Calculations on PrMnSi (P4/nmm) (on the lattice of PrRhSi) with GGA-PBEsol yield a softest optical mode frequency at q = 0 (negative if unstable) of 63.08 cm^-1.